Simulation summary

CdSnO₂(OH)₂ [C2/m] by r2SCAN -> G-modulus 32 GPa, Young's modulus 86 GPa